Calculations on a full inhibitor layer of bis(dimethylamino)dimethylsilane (bound by SiMe2(NMe2)2 → SiC6H17N2* + ½ H2) on bare Cu(111) (1.48 nm² cell, 2.0 molecules per nm²) with RPBE//r²SCAN+rVV10 (remark: r2SCAN+rVV10 missed its lab check on layers' densities and losses; the full layer is unfavourable at 200 °C and 100 Pa; this layer may not form) yield a layer-averaged reaction energy per molecule of 2.24 eV and a reaction energy for returning the most weakly bound molecule to the layer of 1.97 eV.
Calculations on a full inhibitor layer of pyrrole (bound by pyrrole + OH* → C4H4N* + H2O) on amorphous HfO2 with 6.7 OH per nm² (1.19 nm² cell, 3.3 molecules per nm²) with rev-vdW-DF2//r²SCAN+rVV10 (remark: r2SCAN+rVV10 missed its lab check on layers' densities and losses; one patch of a glass that a learned potential made; the full layer is unfavourable at 200 °C and 100 Pa) yield a layer-averaged reaction energy per molecule of 0.49 eV and a reaction energy for returning the most weakly bound molecule to the layer of 0.53 eV.
With optB88-vdW//r²SCAN+rVV10, we obtain for a full inhibitor layer of (diethylamino)trimethylsilane (bound by SiMe3(NEt2) → SiC7H18N* + ½ H2) on bare TiN(100) surface (1.78 nm² cell, 1.7 molecules per nm²) (remark: r2SCAN+rVV10 missed its lab check on layers' densities and losses; this layer may not form) a layer-averaged reaction energy per molecule of -0.73 eV and a reaction energy for returning the most weakly bound molecule to the layer of -0.88 eV.
Calculations on a full inhibitor layer of acetic acid (bound by AcOH + OH* → C2H3O2* + H2O) on hydroxylated monoclinic ZrO2(-111), with 4.5 bridging OH per nm² (1.33 nm² cell, 4.5 molecules per nm²) with HSE06-D3(BJ)//r²SCAN+rVV10 (remark: r2SCAN+rVV10 missed its lab check on layers' densities and losses) yield a layer-averaged reaction energy per molecule of -0.85 eV and a reaction energy for returning the most weakly bound molecule to the layer of -0.20 eV.
Calculations on a full inhibitor layer of thiophene (bound by thiophene → C4H4S*) on clean (110) surface of molybdenum (1.54 nm² cell, 2.6 molecules per nm²) with r²SCAN+rVV10 (remark: this method missed its lab check on layers' densities and losses; a denser layer of further products may form) yield a layer-averaged reaction energy per molecule of -4.40 eV and a reaction energy for returning the most weakly bound molecule to the layer of -4.37 eV.
Calculations on a full inhibitor layer of FC6H4NH2 (bound by FC6H4NH2 + OH* → C6H5NF* + H2O) on a-SiO2 (4.1 OH/nm²) (1.45 nm² cell, 3.4 molecules per nm²) with r²SCAN+rVV10 (remark: this method missed its lab check on layers' densities and losses; one patch of a glass that a learned potential made; the full layer is unfavourable at 200 °C and 100 Pa; the slab has a lower form; this layer may not form) yield a layer-averaged reaction energy per molecule of 0.19 eV and a reaction energy for returning the most weakly bound molecule to the layer of 0.33 eV.
Calculations on a full inhibitor layer of hexamethyldisilazane (bound by SiMe3(NHSiMe3) → Si2C6H18N* + ½ H2) on clean (110) surface of tungsten (1.48 nm² cell, 2.0 molecules per nm²) with optB88-vdW//r²SCAN+rVV10 (remark: r2SCAN+rVV10 missed its lab check on layers' densities and losses; a molecule has in effect broken) yield a layer-averaged reaction energy per molecule of -1.24 eV.
Calculations on a full inhibitor layer of CF3COOH (bound by CF3COOH + OH* → C2O2F3* + H2O) on a-Al2O3 (7.2 OH/nm²) (1.11 nm² cell, 3.6 molecules per nm²) with ωB97M-V//r²SCAN+rVV10 (remark: r2SCAN+rVV10 missed its lab check on layers' densities and losses; one patch of a glass that a learned potential made; the slab has a lower form) yield a layer-averaged reaction energy per molecule of -0.66 eV and a reaction energy for returning the most weakly bound molecule to the layer of -0.33 eV.
Calculations on a full inhibitor layer of dichlorodimethylsilane (bound by SiMe2Cl2 + H* → SiC2H6Cl* + HCl) on amorphous Si3N4 with 4.3 NH2 and 4.3 NH per nm² (1.16 nm² cell, 2.6 molecules per nm²) with HSE06-D3(BJ)//r²SCAN+rVV10 (remark: r2SCAN+rVV10 missed its lab check on layers' densities and losses; one patch of a glass that a learned potential made; the slab has a lower form) yield a layer-averaged reaction energy per molecule of -0.16 eV and a reaction energy for returning the most weakly bound molecule to the layer of 0.03 eV.
With r²SCAN+rVV10, we obtain for a full inhibitor layer of 1,2-ethanedithiol (bound by ethanedithiol → C2H5S2* + ½ H2) on bare Ru(0001) (1.57 nm² cell, 3.2 molecules per nm²) (remark: this method missed its lab check on layers' densities and losses) a layer-averaged reaction energy per molecule of -3.44 eV and a reaction energy for returning the most weakly bound molecule to the layer of -3.24 eV.
Calculations on a full inhibitor layer of acetic acid (bound by AcOH + OH* → C2H3O2* + H2O) on disordered RuO2 adlayer on Ru(0001) with surface OH coverage of 3.8 per nm² (model of native RuOx on Ru) (1.57 nm² cell, 3.8 molecules per nm²) with rev-vdW-DF2//r²SCAN+rVV10 (remark: r2SCAN+rVV10 missed its lab check on layers' densities and losses; its electronic state is in doubt; one patch of a glass that a learned potential made; sensitive to the site) yield a layer-averaged reaction energy per molecule of -0.37 eV and a reaction energy for returning the most weakly bound molecule to the layer of -0.23 eV.
With optB88-vdW//r²SCAN+rVV10, we obtain for a full inhibitor layer of pyridine (bound by pyridine → C5H4N* + H*) on bare C54-TiSi2(001) (1.57 nm² cell, 3.8 molecules per nm²) (remark: r2SCAN+rVV10 missed its lab check on layers' densities and losses; the slab has a lower form) a layer-averaged reaction energy per molecule of -1.42 eV and a reaction energy for returning the most weakly bound molecule to the layer of -0.82 eV.